We ran r2SCAN on FeTaO4 in P2/c and found that its net moment is 0.00 μB/atom.